## orthorhombic Ba<sub>5</sub>OP<sub>2</sub>S (#36)
r2SCAN+rVV10 results
number of 3p electrons per sulfur atom in filled states: 5.3
barycentre of the filled part of the S 3p band referenced to the valence band edge E<sub>v</sub>: -2.78 eV